r2SCAN predicts that an O atom (bonded to 4 In; to 3 In without the defect; 3.93 Å from the defect) at an O vacancy (charge +2; the missing O was bonded to 3 In; nearest metals In at 2.3 Å, In at 2.4 Å, In at 2.8 Å, In at 3.6 Å and In at 3.6 Å) in amorphous 4:1:1 indium-gallium-zinc oxide (remark: not checked against measurements; a learned potential made the glass; includes a lasting rearrangement of the glass; without the cell's charged background, about 0.2 eV higher per unit of positive charge; with the core hole its sign may differ) has an initial-state oxygen 1s core-electron binding energy minus its mean value in the film without defects of 0.05 eV and an O 1s binding energy shift in the initial-state approximation, relative to the same atom without the defect of 0.31 eV.

r²SCAN molecular dynamics predicts that one impact of a neutral 35 eV Ar atom on rearranged form of amorphous Al2O3 with F (incident along the normal, aimed at a point 0.1 Å from the highest atom, which is F, on a line that passes 0.07 Å from F 1.3 Å above the top and 0.98 Å from Al at the top, slab at 0 K) (remark: not checked against measurements; one trajectory, not a mean; a learned potential made the glass) has an E_kin(reflected Ar) of 1.22 eV, an E_f/Ei of the scattered Ar of 3.5 %, a θ_out of reflected Ar w.r.t. the surface normal of 6 degrees and a scattering angle of reflected Ar relative to the incident direction of 174 degrees.

detailed balance with unit sticking on r²SCAN+rVV10//rev-vdW-DF2 gives SiCl3OC(CH3)(CHC(CH3)(O)) adsorbed on Sc/Si-terminated ScSi(010) (axes c < a < b) (remark: the same calculation in rev-vdW-DF2 missed its lab check on binding energies; a lower, chelated state may have been missed) a base-10 logarithm of the desorption rate constant in s⁻¹ at 200 °C of -18.2, a base-10 logarithm of the desorption rate constant in s⁻¹ at 300 °C of -11.8 and a base-10 logarithm of the desorption rate constant in s⁻¹ at 400 °C of -7.3.

ωB97M-V with measured sublimation enthalpies gives the reaction Ru(tmm)(CO)3(g) + 26/9 O3(g) → Ru(s) + 4 CO2(g) + 3 CO(g) + 7/3 H2(g) + 2/3 H2O(g) (tmm: trimethylenemethane) (remark: this method missed its lab check) an enthalpy of reaction at 298 K of -22.89 eV.